Calculated properties

Calculations on La6Co2Pd (space group P-31m, no. 162) (P-31m order with 67% unlike pairs) with BEEF-vdW yield a DOS near EF (about ±0.4 eV) of 1.214 states/eV per atom.